Computed values

Compound & Symmetry & Case & Method & Remark & Result & experiment \\
\hline
tetragonal dilithium oxide & P4$_{2}$/mnm, tetragonal & (001) face, 12.2 Å slab & DFT-PBEsol & - & surface energy 1.22 J/m² & - \\
rhombohedral Ca1 N2 Ta1 & R$\bar{3}$m, rhombohedral & - & PET-MAD-S 1.6 (machine-learned potential) & - & bulk modulus 208 GPa & - \\
tetragonal La1 Sb1 Sn2 & P4/mmm, tetragonal & Sb-site Ge, 1 in every 8 substituted & r²SCAN+D3(BJ) & - & substitution energy 0.51 eV & - \\
orthorhombic Cu1 O3 Y1 & Pbcm, orthorhombic & Cu-site Ag, 1 in every 8 substituted & DD-r²SCANH & - & calculated widest gap near the Fermi level 2.739 eV; calculated gap between filled and empty levels 2.739 eV & - \\
monoclinic ordered ZnSe$_{0.5}$Te$_{0.5}$ & Cm, monoclinic & (010) face, 6.2 Å slab & r²SCAN+D4 & doubtful: it includes the strain energy of another functional's geometry & surface energy 0.46 J/m² & - \\
trigonal S2 Sn1 Te2 Zr1 & P3m1, trigonal & Sn-site Sb (next to 6 Te), 1 in every 8 substituted & r²SCAN+rVV10 & - & lattice constant a 3.833 Å; lattice constant c 25.74 Å; mean distance from the doped site to its 6 nearest neighbours 2.933 Å; change in volume per atom 0.026 % & - \\
tetragonal Ba2 Ga1 Ir1 N1 & P4/mmm, tetragonal & - & DFT-r2SCAN & - & density of states within about 0.4 eV of the Fermi level 0.581 states/eV per atom & - \\
orthorhombic Ba1 Bi2 O6 & Fddd, orthorhombic & (010) face, 4.0 Å slab & MACE-MPA-0 (machine-learned potential) & - & surface energy 0.57 J/m² & - \\
orthorhombic Ga1 Ni1 V4 & Cmmm, orthorhombic & (010) face, 6.2 Å slab & DFT (LDA) & doubtful: it includes the strain energy of another functional's geometry & surface energy 3.72 J/m² & - \\
rhombohedral C2 Cr1 O6 Rb1 & R$\bar{3}$, rhombohedral & - & DFT-HSE06 & - & calculated widest gap near the Fermi level 4.662 eV; calculated gap between filled and empty levels 4.662 eV; largest spin moment on one atom 2.625 μB & - \\
tetragonal Au2 Rh1 Sc1 & I4/mmm, tetragonal & (100) face, 9.7 Å slab & DFT-HSE06 & doubtful: it includes the strain energy of another functional's geometry & surface energy 1.73 J/m² & - \\
monoclinic In2 Pd1 Sr2 & C2/m, monoclinic & (010) face, 8.8 Å slab & DFT-r2SCAN & - & density of states within about 0.2 eV of the Fermi level 0.628 states/eV per atom & - \\
Mg2ZnO3 & Cmc21 & (100) surface, 9.8 Å film & DFT-HSE06 & - & ionization energy 6.48 eV & - \\
c-Zr3N4 & I-43d & Br substituting for N, 1 in 16 & r²SCAN+rVV10 & - & calculated widest gap near the Fermi level 1.390 eV; calculated gap between filled and empty levels 0.000 eV & undoped Zr3N4 (cubic (c-Zr3N4), I-43d): band gap 1.6 eV \\
beta-molybdenum digermanide & I4/mmm, tetragonal & - & DFT (LDA) & - & density of states within about 0.2 eV of the Fermi level 0.248 states/eV per atom; mean Fermi velocity 3.867 10⁵ m/s & - \\
triclinic Al4 As4 Ga1 P1 & P1, triclinic & As-site Si (site 4 of 4), 1 in every 12 substituted & DFT-PBEsol & doubtful & substitution energy 2.06 eV & - \\